crystal, space group, functional, remark, net magnetic moment [μB per atom], measured
MnFeGa, "P4/nmm, no. 129", r²SCAN, -, 1.97, -
SrLu2S4, Pnma, r²SCAN+rVV10, -, 0.00, -
Ba2Fe3F10, P21/c, r²SCAN+U, -, 0.00, -
CaTi2O5, "Pmmn, no. 59", r²SCAN+rVV10, -, 0.00, -
Mg2ZrN2, "P-3m1, no. 164", rev-vdW-DF2, -, 0.00, -
CaAlO(BO3), Ccc2, r²SCAN, -, 0.00, -
LaIrIn2, "Pbcm, no. 57", r²SCAN, -, 0.00, -
Sc6AsS5, C2/m, r²SCAN, -, 0.00, -
ordered HgSe0.75S0.25, "Pmn2_1, no. 31", r²SCAN+rVV10, -, 0.00, -
CaIn7, "Fm-3m, no. 225", r²SCAN+rVV10, -, 0.00, -
Ba3Nb2O7, "I4/mmm, no. 139", HSE, -, 0.03, -
PuPb2, "I4_1/amd, no. 141", r²SCAN, -, 0.00, -
D03 Cu3Sb, -, r²SCAN, -, 0.00, -
Cu2CdSiTeSe3, "Cm, no. 8", r²SCAN+rVV10, -, 0.00, -
Ba3Ti3O8, "C2/m, no. 12", r²SCAN, the magnetic order is undecided, 0.14, -
LiScW2O8, "C2/c, no. 15", r²SCAN+rVV10, -, 0.00, -
Sm2Bi2Ti3O12, "I4/mmm, no. 139", r²SCAN, 4f moments left out, 0.00, -
Ag2Zn2Mo3O12, "P1, no. 1", HSE, -, 0.00, -
LuHf4N5, "I4/m, no. 87", r²SCAN, -, 0.00, -
β-Li3PO4, Pmn21, r²SCAN+rVV10, -, 0.00, -
Y2NiGaGe5, "Amm2, no. 38", r²SCAN, -, 0.00, -
Ni3Al7, "Im-3m, no. 229", r²SCAN, -, 0.00, -
HgP2, P63/mmc, r²SCANh, -, 0.00, -
PrFeGe3, "I4mm, no. 107", r²SCAN, 4f moments left out, 0.21, -
CdAlSbTe, "R3m, no. 160", r²SCAN, -, 0.00, -
LaMnPN, "P4/nmm, no. 129", r²SCAN, -, 0.10, -
Ba2CuGa, "R3m, no. 160", rev-vdW-DF2, -, 0.00, -
ordered Mg0.8Hg0.2S, "Cmc2_1, no. 36", r²SCAN, -, 0.00, -
YMg2Pd5, "I4/mmm, no. 139", r²SCAN, -, 0.00, -
SrErAl3SiO3N4, P63mc, r²SCANh, 4f moments left out, 0.00, -
L12 Fe3Ge, -, r²SCAN+rVV10, -, 1.94, saturation moment per atom = 1.65 μB (cubic)
ordered Zr0.5Ti1.5InN, "P3m1, no. 156", r²SCAN, -, 0.00, -